Calculated properties

| compound | symmetry | method | result | observed |
|---|---|---|---|---|
| Ca5Cu2Cd | I4/mcm, no. 140 | DFT-r2SCAN | ρ 3.18 g/cc; formation energy with respect to competing phases -10 meV per atom; cohesive energy of the solid 2.58 eV atom⁻¹; DOS at E_F 0.65 per eV per atom | - |
| LiFeVO4F | P-1 | r2SCAN+U | ρ 3.41 g/cc; formation energy with respect to competing phases 16 meV per atom | - |
| thallium(I) orthovanadate | R3m, no. 160 | DFT-r2SCAN | ρ 7.67 g/cc; formation energy with respect to competing phases -34 meV per atom; cohesive energy of the solid 4.46 eV atom⁻¹ | - |
| Rb2SrCr2O8 | R-3m, no. 166 | DFT-r2SCAN | ρ 3.93 g/cc; formation energy with respect to competing phases -2 meV per atom; cohesive energy of the solid 4.87 eV atom⁻¹ | - |
| CuZnAlS3 | C2221, no. 20 | DFT-r2SCAN | ρ 3.72 g/cc; cohesive energy of the solid 3.94 eV atom⁻¹ | - |
| Mg2SiSe4 | I-4, no. 82 | r2SCAN+rVV10 | ρ 3.70 g/cc; formation energy with respect to competing phases 73 meV per atom; cohesive energy of the solid 3.76 eV atom⁻¹ | - |
| VB3 | R-3m | DFT-PBE | ρ 4.43 g/cc; formation energy with respect to competing phases 54 meV per atom; cohesive energy of the solid 6.54 eV atom⁻¹; DOS at E_F 0.14 per eV per atom | - |
| NaAgC2 | P4/mmm, no. 123 | DFT-r2SCAN | ρ 3.47 g/cc; formation energy with respect to competing phases 396 meV per atom | - |
| KNiAsO4 | R-3, no. 148 | DFT-r2SCAN | ρ 3.84 g/cc; cohesive energy of the solid 4.41 eV atom⁻¹ | - |
| CaHSBr | P63mc, no. 186 | r2SCAN+rVV10 | ρ 2.61 g/cc; formation energy with respect to competing phases 29 meV per atom; cohesive energy of the solid 3.80 eV atom⁻¹ | - |
| Nb2MnCo2Ga | R-3m, no. 166 | DFT-r2SCAN | ρ 8.48 g/cc; cohesive energy of the solid 4.92 eV atom⁻¹; DOS at E_F 0.84 per eV per atom | - |
| Cs3AlICl5 | F-43m, no. 216 | DFT-PBE | ρ 3.03 g/cc; formation energy with respect to competing phases 54 meV per atom; cohesive energy of the solid 3.18 eV atom⁻¹ | - |
| KAgO | I4/mmm | DFT-r2SCAN | ρ 4.11 g/cc; cohesive energy of the solid 3.07 eV atom⁻¹ | KAgO (tetragonal, I-4): density 4.04 g/cm³ (X-ray density) |
| calcium peroxide | Pnnm, no. 58 | DFT-r2SCAN | ρ 3.22 g/cc; formation energy with respect to competing phases 70 meV per atom; cohesive energy of the solid 4.68 eV atom⁻¹ | CaO2 (I4/mmm): density 3.23 g/cm³ |
| lithium iron(III) oxide | P41212, no. 92 | r2SCAN+U | ρ 3.42 g/cc | LiFeO2 (cubic, Fm-3m): density 4.368 g/cm³ (single crystal) |
| iron(II) chromate | P2/c, no. 13 | r2SCAN+U | ρ 4.63 g/cc; formation energy with respect to competing phases 206 meV per atom | - |
| LiSr2AlGe2 | P-6m2, no. 187 | DFT-r2SCAN | ρ 3.85 g/cc; cohesive energy of the solid 3.26 eV atom⁻¹; DOS at E_F 0.43 per eV per atom | - |
| LaPtBe12 | Fm-3c, no. 226 | r2SCAN+rVV10 | ρ 4.74 g/cc; cohesive energy of the solid 4.22 eV atom⁻¹; DOS at E_F 0.222 per eV per atom | - |
| Gd2AgO4 | Cmce, no. 64 | DFT-r2SCAN | ρ 8.18 g/cc; formation energy with respect to competing phases 5 meV per atom; cohesive energy of the solid 5.90 eV atom⁻¹ | - |
| Ba2PCl | R-3m, no. 166 | DFT-PBE | ρ 3.94 g/cc; cohesive energy of the solid 3.89 eV atom⁻¹ | density 4.01 g/cm³ (anti-α-NaFeO2 type) |
| Ca4MnS5 | P4/nmm | DFT-r2SCAN | ρ 2.71 g/cc; formation energy with respect to competing phases 54 meV per atom; cohesive energy of the solid 4.77 eV atom⁻¹ | - |
| cesium chromium trichloride | Pm-3m, no. 221 | DFT-PBE | ρ 3.69 g/cc; formation energy with respect to competing phases 82 meV per atom; cohesive energy of the solid 3.26 eV atom⁻¹; DOS at E_F 0.19 per eV per atom | - |
| CsRuSb | P4/nmm, no. 129 | DFT-PBE | ρ 4.75 g/cc; formation energy with respect to competing phases 157 meV per atom; cohesive energy of the solid 3.55 eV atom⁻¹; DOS at E_F 0.56 per eV per atom | - |
| (As2I4)(NH3) | P1, no. 1 | rev-vdW-DF2 | ρ 4.17 g/cc | - |